| formula | space group | system | lab value | theory | remark | result |
|---|---|---|---|---|---|---|
| KSrNb2O6F | Immm | - | - | HISS | - | calculated largest energy gap near the Fermi level 4.197 eV; calculated ε(lowest unoccupied) − ε(highest occupied) 4.197 eV |
| SrMg<sub>2</sub>CrN<sub>4</sub> | Pmn2<sub>1</sub>, orthorhombic | S<sub>N</sub> center (site 1 of 3), 1 in 16 | - | hybrid DFT (HSE06) | - | calculated largest energy gap near the Fermi level 2.006 eV; calculated ε(lowest unoccupied) − ε(highest occupied) 2.006 eV; total spin magnetic moment of the cell 1 μ_B; highest spin magnetic moment among all atomic sites 0.844 μ_B |
| Cd4Sn5GeO16 | P-1 | neutral Cd vacancy (site 2 of 2), 26-atom cell | - | hybrid DFT (HSE06) | - | calculated largest energy gap near the Fermi level 1.698 eV; calculated ε(lowest unoccupied) − ε(highest occupied) 1.698 eV; total spin magnetic moment of the cell 2 μ_B; highest spin magnetic moment among all atomic sites 0.852 μ_B |
| Al<sub>6</sub>C<sub>3</sub>N<sub>2</sub> | R-3m, rhombohedral | Cd<sub>Al</sub> center (next to 1 C and 3 N), 1 in 18 | - | hybrid DFT (HSE06) | - | calculated largest energy gap near the Fermi level 1.106 eV; calculated ε(lowest unoccupied) − ε(highest occupied) 0.000 eV |
| In4AlP4Sb | Cm | neutral In vacancy (site 2 of 4), 30-atom cell | - | hybrid DFT (HSE06) | - | calculated largest energy gap near the Fermi level 0.484 eV; calculated ε(lowest unoccupied) − ε(highest occupied) 0.000 eV; highest spin magnetic moment among all atomic sites 0.133 μ_B |
| chalcopyrite magnesium germanium phosphide | - | Pb<sub>Ge</sub> center, 25% Pb | undoped MgGeP2 (sphalerite, F-43m): band gap = 2.0 eV | DFT (LDA) | - | calculated largest energy gap near the Fermi level 1.017 eV; calculated ε(lowest unoccupied) − ε(highest occupied) 1.017 eV |
| PbSn<sub>3</sub>S<sub>4</sub> | Pm, monoclinic | - | - | vdW-DF3-opt1 | - | calculated largest energy gap near the Fermi level 0.571 eV; calculated ε(lowest unoccupied) − ε(highest occupied) 0.571 eV |
| Sn<sub>4</sub>GeS<sub>4</sub>Se<sub>6</sub> | P1, triclinic | Ga<sub>Sn</sub> center (site 4 of 4), 1 in 8 | - | r2SCAN+D3(BJ)+SOC | doubtful | calculated largest energy gap near the Fermi level 0.588 eV |
| LiBa<sub>2</sub>ReN<sub>4</sub> | P2<sub>1</sub>/m, monoclinic | Lu<sub>Ba</sub> center (4-fold site), 1 in 8 | - | hybrid DFT (HSE06) | - | calculated largest energy gap near the Fermi level 2.656 eV; calculated ε(lowest unoccupied) − ε(highest occupied) 0.000 eV |
| Pb<sub>4</sub>SeTe<sub>3</sub> | Pm, monoclinic | Sn<sub>Pb</sub> center (site 3 of 4), 1 in 16 | - | r2SCAN0 | - | calculated largest energy gap near the Fermi level 1.215 eV; calculated ε(lowest unoccupied) − ε(highest occupied) 1.215 eV |
| La₃AgSnS₇ | P6₃, hexagonal | As replacing S (As_S) (site 3 of 3), 1 in 28 | - | r2SCAN+D3(BJ) | - | calculated largest energy gap near the Fermi level 1.365 eV; calculated ε(lowest unoccupied) − ε(highest occupied) 0.551 eV |
| tetragonal H<sub>6</sub>PNO<sub>4</sub> | - | - | optical gap = 6.8 eV (approximate one-photon absorption edge) | DD-RSH-CAM | - | calculated largest energy gap near the Fermi level 10.50 eV; calculated ε(lowest unoccupied) − ε(highest occupied) 10.50 eV |
| tetragonal silver indium sulfide | - | Al<sub>Ag</sub> center, 1 in 8 | undoped AgInS2 (chalcopyrite, I-42d): band gap = 1.87 eV (300 K) | hybrid DFT (HSE06) | - | calculated largest energy gap near the Fermi level 1.155 eV; calculated ε(lowest unoccupied) − ε(highest occupied) 0.000 eV |
| RhAlCl<sub>6</sub> | - | Ni<sub>Rh</sub> center in a sheet, 1 in 4 | - | HSEsol | - | calculated largest energy gap near the Fermi level 2.879 eV; total spin magnetic moment of the cell 1 μ_B; highest spin magnetic moment among all atomic sites 1.398 μ_B |
| CrGe2F6 | P-1 | neutral Cr vacancy, 36-atom cell | - | hybrid DFT (HSE06) | - | calculated largest energy gap near the Fermi level 2.902 eV; calculated ε(lowest unoccupied) − ε(highest occupied) 2.902 eV; total spin magnetic moment of the cell 10 μ_B; highest spin magnetic moment among all atomic sites 3.298 μ_B |
| BeCu<sub>2</sub>SiTe<sub>4</sub> | I-42m, tetragonal | Cd<sub>Cu</sub> center, 25% Cd | - | hybrid DFT (HSE06) | - | calculated largest energy gap near the Fermi level 0.376 eV; calculated ε(lowest unoccupied) − ε(highest occupied) 0.000 eV |